First-principles data

| Formula | Space group | System | Method | Result | experiment |
|---|---|---|---|---|---|
| Ho2(SO4)3 | P2/c | - | r²SCAN+rVV10 | ρ 4.70 g/cm³; energy above the lowest-energy combination of other phases 55 meV atom⁻¹ | Ho2(SO4)3 (phase not stated): density = 3.83 g/cm³ (296 K, sample not very pure, pycnometry) |
| Ir1 O5 Ru1 | P1̄ | - | r²SCAN+rVV10 | ρ 8.47 g/cm³; energy above the lowest-energy combination of other phases 46 meV atom⁻¹; cohesive energy (E_coh) 5.00 eV/atom; D(EF) 0.32 per eV per atom | - |
| Ge3 Mo1 N4 | R3m | - | r2SCAN | ρ 6.10 g/cm³; energy above the lowest-energy combination of other phases 135 meV atom⁻¹; cohesive energy (E_coh) 4.68 eV/atom; D(EF) 0.09 per eV per atom | - |
| Ga1 Hg5 O1 P2 | I2₁2₁2₁ | - | r²SCAN+rVV10 | ρ 8.11 g/cm³; energy above the lowest-energy combination of other phases 324 meV atom⁻¹; cohesive energy (E_coh) 2.01 eV/atom; D(EF) 0.13 per eV per atom | - |
| Ru1 Se6 Sn2 | C2/m | non-spin-polarized | r²SCAN+rVV10 | ρ 6.20 g/cm³; cohesive energy (E_coh) 3.55 eV/atom; D(EF) 0.417 per eV per atom | - |
| O6 Pd1 Ti2 | P4₂/mnm | non-spin-polarized | r2SCAN | ρ 5.23 g/cm³; cohesive energy (E_coh) 5.73 eV/atom | - |
| Cu1 Hf1 O5 Sn1 | Cc | - | r²SCAN+rVV10 | ρ 7.68 g/cm³; energy above the lowest-energy combination of other phases 177 meV atom⁻¹; cohesive energy (E_coh) 5.77 eV/atom | - |
| Co2Al2S5 | Pm | - | r²SCAN+rVV10 | ρ 3.25 g/cm³; cohesive energy (E_coh) 4.57 eV/atom | - |
| BaTa3Zn5 | P-6m2 | - | r2SCAN | ρ 9.08 g/cm³; energy above the lowest-energy combination of other phases 261 meV atom⁻¹; cohesive energy (E_coh) 3.61 eV/atom; D(EF) 0.50 per eV per atom | - |
| SiP2O7 | P21 | - | r2SCAN | ρ 3.03 g/cm³; energy above the lowest-energy combination of other phases 13 meV atom⁻¹; cohesive energy (E_coh) 5.63 eV/atom | SiP2O7 (AIII, monoclinic, P21/c): density = 3.046 g/cm³ (single crystal, X-ray density, X-ray diffraction) |
| Li3ScNi2 | P3 | - | r2SCAN | ρ 3.22 g/cm³; energy above the lowest-energy combination of other phases 87 meV atom⁻¹; cohesive energy (E_coh) 3.17 eV/atom; D(EF) 0.58 per eV per atom | - |
| Ca1 Mo1 O6 Ra2 | Fm3̄m | - | r2SCAN | ρ 7.43 g/cm³; cohesive energy (E_coh) 5.66 eV/atom | - |
| FeSnAs | P-3m1 | - | r²SCAN+rVV10 | ρ 7.11 g/cm³; energy above the lowest-energy combination of other phases 41 meV atom⁻¹; cohesive energy (E_coh) 3.87 eV/atom; D(EF) 0.43 per eV per atom | - |
| VPdCuP2 | Pmm2 | - | r²SCAN+rVV10 | ρ 6.81 g/cm³; energy above the lowest-energy combination of other phases 174 meV atom⁻¹; cohesive energy (E_coh) 4.52 eV/atom; D(EF) 0.48 per eV per atom | - |
| α-Na₂PtO₃ | - | - | r2SCAN | ρ 7.16 g/cm³; energy above the lowest-energy combination of other phases 6 meV atom⁻¹; cohesive energy (E_coh) 4.06 eV/atom | - |
| Bi4 Se5 | P3̄m1 | - | r²SCAN+rVV10 | ρ 7.69 g/cm³; energy above the lowest-energy combination of other phases 3 meV atom⁻¹; cohesive energy (E_coh) 3.04 eV/atom; D(EF) 0.03 per eV per atom | - |
| Ba1 O5 Ru2 | P1̄ | - | r2SCAN | ρ 6.54 g/cm³; energy above the lowest-energy combination of other phases 34 meV atom⁻¹; cohesive energy (E_coh) 5.30 eV/atom | - |
| Sn(OH)Br | P212121 | - | r²SCAN+rVV10 | ρ 4.82 g/cm³; energy above the lowest-energy combination of other phases 10 meV atom⁻¹; cohesive energy (E_coh) 3.61 eV/atom | - |
| Al1 Pd1 Sc1 Te5 | P1̄ | - | r²SCAN+rVV10 | ρ 5.93 g/cm³; energy above the lowest-energy combination of other phases 131 meV atom⁻¹; cohesive energy (E_coh) 3.73 eV/atom; D(EF) 0.26 per eV per atom | - |
| In5 Se6 | C2/m | - | r²SCAN+rVV10 | ρ 6.29 g/cm³; energy above the lowest-energy combination of other phases 32 meV atom⁻¹; cohesive energy (E_coh) 3.31 eV/atom; D(EF) 0.21 per eV per atom | - |
| Mn1 O4 Ti1 | Pmn2₁ | - | r²SCAN+U | ρ 4.68 g/cm³; energy above the lowest-energy combination of other phases 9 meV atom⁻¹ | - |
| Sb14 W15 | P3̄m1 | non-spin-polarized | r²SCAN+rVV10 | ρ 11.33 g/cm³; cohesive energy (E_coh) 5.59 eV/atom; D(EF) 0.341 per eV per atom | - |
| Au21C10Se10 | P1 | no spin | r²SCAN+rVV10 | ρ 11.04 g/cm³; cohesive energy (E_coh) 4.45 eV/atom; D(EF) 0.185 per eV per atom | - |
| Rh4SbTe3 | P-6m2 | - | r2SCAN | ρ 9.62 g/cm³; energy above the lowest-energy combination of other phases 40 meV atom⁻¹; cohesive energy (E_coh) 4.28 eV/atom; D(EF) 0.47 per eV per atom | - |